Computed values

Ni3Cu3In2 [R3m], at 3 GPa
functional: r2SCAN meta-GGA
cell volume per atom: 13.0 Å3/atom